First-principles data

## an isolated pair of neutral C and Mo atoms, lowest electronic state found, classical scattering by the repulsive part of the potential, by centre-of-mass energy
scalar-relativistic MP2 results
remark: not checked against measurements
diffusion cross section at 100 eV: 2.41 Å²
diffusion cross section at 300 eV: 1.45 Å²
diffusion cross section at 1000 eV: 0.678 Å²
diffusion cross section at 3000 eV: 0.297 Å²

## an isolated pair of neutral Sr and Cs atoms, lowest electronic state found, classical scattering by the repulsive part of the potential, by centre-of-mass energy
scalar-relativistic LDA results
remark: not checked against measurements
diffusion cross section at 100 eV: 6.09 Å²
diffusion cross section at 300 eV: 3.62 Å²
diffusion cross section at 1000 eV: 1.90 Å²
diffusion cross section at 3000 eV: 1.01 Å²

## an isolated pair of neutral Co and Re atoms, lowest electronic state found, classical scattering by the repulsive part of the potential, by centre-of-mass energy
scalar-relativistic CCSD(T) results
remark: not checked against measurements; less sure, as one determinant describes the pair poorly
diffusion cross section at 100 eV: 3.96 Å²

## O–Rh pair (neutral atoms, isolated), energies in the center-of-mass system, classical scattering by the repulsive branch of the lowest state identified
scalar-relativistic PBE0 results
remark: not checked against measurements
diffusion cross section at 100 eV: 2.51 Å²
diffusion cross section at 300 eV: 1.56 Å²
diffusion cross section at 1000 eV: 0.816 Å²
diffusion cross section at 3000 eV: 0.373 Å²

## an isolated pair of neutral He and Tl atoms, lowest electronic state found, classical scattering by the repulsive part of the potential, by centre-of-mass energy
scalar-relativistic MP2 results
remark: not checked against measurements
diffusion cross section at 100 eV: 1.93 Å²
diffusion cross section at 300 eV: 0.983 Å²
diffusion cross section at 1000 eV: 0.422 Å²
diffusion cross section at 3000 eV: 0.168 Å²

## an isolated pair of neutral Ne atoms, lowest electronic state found, classical scattering by the repulsive part of the potential, by centre-of-mass energy
scalar-relativistic r²SCAN results
remark: this method missed its lab check on noble gases' repulsion below 80 eV
diffusion cross section at 100 eV: 2.05 Å²
diffusion cross section at 300 eV: 0.955 Å²
diffusion cross section at 1000 eV: 0.412 Å²
diffusion cross section at 3000 eV: 0.158 Å²

## an isolated pair of neutral Si and P atoms, lowest electronic state found, classical scattering by the repulsive part of the potential, by centre-of-mass energy
scalar-relativistic Hartree-Fock results
remark: not checked against measurements
diffusion cross section at 100 eV: 2.94 Å²
diffusion cross section at 300 eV: 1.54 Å²
diffusion cross section at 1000 eV: 0.706 Å²
diffusion cross section at 3000 eV: 0.283 Å²

## an isolated pair of neutral Nb and Sn atoms, lowest electronic state found, classical scattering by the repulsive part of the potential, by centre-of-mass energy
scalar-relativistic MP2 results
remark: not checked against measurements
diffusion cross section at 100 eV: 5.33 Å²

## H–Ne pair (neutral atoms, isolated), energies in the center-of-mass system, classical scattering by the repulsive branch of the lowest state identified
scalar-relativistic MP2 results
remark: not checked against measurements
diffusion cross section at 100 eV: 0.406 Å²
diffusion cross section at 300 eV: 0.170 Å²
diffusion cross section at 1000 eV: 0.0476 Å²

## Al–Sn pair (neutral atoms, isolated), energies in the center-of-mass system, classical scattering by the repulsive branch of the lowest state identified
scalar-relativistic CCSD(T) results
remark: not checked against measurements; the basis may hold a barely bound electron too tightly
diffusion cross section at 3000 eV: 0.558 Å²

## Ta–Bi pair (neutral atoms, isolated), energies in the center-of-mass system, classical scattering by the repulsive branch of the lowest state identified
scalar-relativistic PBE0 results
remark: not checked against measurements
diffusion cross section at 100 eV: 6.08 Å²
diffusion cross section at 300 eV: 3.95 Å²
diffusion cross section at 1000 eV: 2.30 Å²
diffusion cross section at 3000 eV: 1.34 Å²

## an isolated pair of neutral Sr and Rh atoms, lowest electronic state found, classical scattering by the repulsive part of the potential, by centre-of-mass energy
scalar-relativistic PBE0 results
remark: not checked against measurements
diffusion cross section at 100 eV: 4.53 Å²
diffusion cross section at 300 eV: 3.00 Å²
diffusion cross section at 1000 eV: 1.72 Å²
diffusion cross section at 3000 eV: 0.900 Å²

## Co–Ir pair (neutral atoms, isolated), energies in the center-of-mass system, classical scattering by the repulsive branch of the lowest state identified
scalar-relativistic MP2 results
remark: not checked against measurements; less sure, as one determinant describes the pair poorly; far from CCSD(T), as second order isn't enough
diffusion cross section at 100 eV: 4.02 Å²

## Sc–Xe pair (neutral atoms, isolated), energies in the center-of-mass system, classical scattering by the repulsive branch of the lowest state identified
scalar-relativistic PBE0 results
remark: not checked against measurements
diffusion cross section at 100 eV: 5.13 Å²
diffusion cross section at 300 eV: 3.01 Å²
diffusion cross section at 1000 eV: 1.49 Å²
diffusion cross section at 3000 eV: 0.748 Å²

## Ar–Os pair (neutral atoms, isolated), energies in the center-of-mass system, classical scattering by the repulsive branch of the lowest state identified
scalar-relativistic PBE0 results
remark: not checked against measurements
diffusion cross section at 100 eV: 4.17 Å²
diffusion cross section at 300 eV: 2.62 Å²
diffusion cross section at 1000 eV: 1.43 Å²
diffusion cross section at 3000 eV: 0.740 Å²

## Cr–Sb pair (neutral atoms, isolated), energies in the center-of-mass system, classical scattering by the repulsive branch of the lowest state identified
scalar-relativistic ωB97M-V results
remark: not checked against measurements
diffusion cross section at 100 eV: 4.62 Å²
diffusion cross section at 300 eV: 2.83 Å²
diffusion cross section at 1000 eV: 1.46 Å²
diffusion cross section at 3000 eV: 0.766 Å²

## an isolated pair of neutral Cr and La atoms, lowest electronic state found, classical scattering by the repulsive part of the potential, by centre-of-mass energy
scalar-relativistic LDA results
remark: not checked against measurements
diffusion cross section at 100 eV: 4.09 Å²
diffusion cross section at 300 eV: 2.66 Å²
diffusion cross section at 1000 eV: 1.47 Å²
diffusion cross section at 3000 eV: 0.780 Å²

## Mn–Tl pair (neutral atoms, isolated), energies in the center-of-mass system, classical scattering by the repulsive branch of the lowest state identified
scalar-relativistic MP2 results
remark: not checked against measurements
diffusion cross section at 100 eV: 4.82 Å²
diffusion cross section at 300 eV: 2.96 Å²

## an isolated pair of neutral Sc and Y atoms, lowest electronic state found, classical scattering by the repulsive part of the potential, by centre-of-mass energy
scalar-relativistic MP2 results
remark: not checked against measurements
diffusion cross section at 100 eV: 4.15 Å²
diffusion cross section at 300 eV: 2.51 Å²
diffusion cross section at 1000 eV: 1.29 Å²

## Se–Br pair (neutral atoms, isolated), energies in the center-of-mass system, classical scattering by the repulsive branch of the lowest state identified
scalar-relativistic CCSD(T) results
remark: not checked against measurements
diffusion cross section at 100 eV: 4.36 Å²
diffusion cross section at 300 eV: 2.65 Å²
diffusion cross section at 1000 eV: 1.43 Å²

## Ge–Ru pair (neutral atoms, isolated), energies in the center-of-mass system, classical scattering by the repulsive branch of the lowest state identified
scalar-relativistic ωB97M-V results
remark: not checked against measurements
diffusion cross section at 100 eV: 4.31 Å²
diffusion cross section at 300 eV: 2.75 Å²
diffusion cross section at 1000 eV: 1.49 Å²
diffusion cross section at 3000 eV: 0.803 Å²

## Sr–W pair (neutral atoms, isolated), energies in the center-of-mass system, classical scattering by the repulsive branch of the lowest state identified
scalar-relativistic MP2 results
remark: not checked against measurements; less sure, as one determinant describes the pair poorly
diffusion cross section at 100 eV: 4.99 Å²
diffusion cross section at 300 eV: 3.24 Å²
diffusion cross section at 1000 eV: 1.85 Å²

## Ca–Rb pair (neutral atoms, isolated), energies in the center-of-mass system, classical scattering by the repulsive branch of the lowest state identified
scalar-relativistic ωB97M-V results
remark: not checked against measurements
diffusion cross section at 100 eV: 4.54 Å²
diffusion cross section at 300 eV: 2.58 Å²
diffusion cross section at 1000 eV: 1.24 Å²
diffusion cross section at 3000 eV: 0.596 Å²

## Fe–Os pair (neutral atoms, isolated), energies in the center-of-mass system, classical scattering by the repulsive branch of the lowest state identified
scalar-relativistic ωB97M-V results
remark: not checked against measurements
diffusion cross section at 100 eV: 3.93 Å²
diffusion cross section at 300 eV: 2.63 Å²
diffusion cross section at 1000 eV: 1.55 Å²
diffusion cross section at 3000 eV: 0.869 Å²

## an isolated pair of neutral N and Lu atoms, lowest electronic state found, classical scattering by the repulsive part of the potential, by centre-of-mass energy
scalar-relativistic CCSD(T) results
remark: not checked against measurements; less sure, as one determinant describes the pair poorly
diffusion cross section at 100 eV: 2.59 Å²
diffusion cross section at 300 eV: 1.62 Å²
diffusion cross section at 1000 eV: 0.833 Å²
diffusion cross section at 3000 eV: 0.398 Å²

## Cs–W pair (neutral atoms, isolated), energies in the center-of-mass system, classical scattering by the repulsive branch of the lowest state identified
scalar-relativistic MP2 results
remark: not checked against measurements; less sure, as one determinant describes the pair poorly
diffusion cross section at 100 eV: 5.91 Å²
diffusion cross section at 300 eV: 3.82 Å²

## Ca–Pd pair (neutral atoms, isolated), energies in the center-of-mass system, classical scattering by the repulsive branch of the lowest state identified
scalar-relativistic r²SCAN results
remark: not checked against measurements
diffusion cross section at 100 eV: 3.85 Å²
diffusion cross section at 300 eV: 2.42 Å²
diffusion cross section at 1000 eV: 1.34 Å²
diffusion cross section at 3000 eV: 0.673 Å²

## Cl–Ar pair (neutral atoms, isolated), energies in the center-of-mass system, classical scattering by the repulsive branch of the lowest state identified
scalar-relativistic r²SCAN results
remark: not checked against measurements
diffusion cross section at 100 eV: 3.44 Å²
diffusion cross section at 300 eV: 1.98 Å²
diffusion cross section at 1000 eV: 0.860 Å²
diffusion cross section at 3000 eV: 0.370 Å²

## V–Br pair (neutral atoms, isolated), energies in the center-of-mass system, classical scattering by the repulsive branch of the lowest state identified
scalar-relativistic MP2 results
remark: not checked against measurements; less sure, as one determinant describes the pair poorly
diffusion cross section at 100 eV: 3.93 Å²
diffusion cross section at 300 eV: 2.40 Å²
diffusion cross section at 1000 eV: 1.22 Å²

## an isolated pair of neutral B and K atoms, lowest electronic state found, classical scattering by the repulsive part of the potential, by centre-of-mass energy
scalar-relativistic LDA results
remark: not checked against measurements
diffusion cross section at 100 eV: 2.02 Å²
diffusion cross section at 300 eV: 1.03 Å²
diffusion cross section at 1000 eV: 0.400 Å²
diffusion cross section at 3000 eV: 0.150 Å²

## Sr–Lu pair (neutral atoms, isolated), energies in the center-of-mass system, classical scattering by the repulsive branch of the lowest state identified
scalar-relativistic LDA results
remark: not checked against measurements
diffusion cross section at 100 eV: 5.03 Å²
diffusion cross section at 300 eV: 3.18 Å²
diffusion cross section at 1000 eV: 1.79 Å²
diffusion cross section at 3000 eV: 0.998 Å²

## an isolated pair of neutral Kr and Sb atoms, lowest electronic state found, classical scattering by the repulsive part of the potential, by centre-of-mass energy
scalar-relativistic r²SCAN results
remark: not checked against measurements
diffusion cross section at 100 eV: 5.37 Å²
diffusion cross section at 300 eV: 3.28 Å²
diffusion cross section at 1000 eV: 1.81 Å²
diffusion cross section at 3000 eV: 0.943 Å²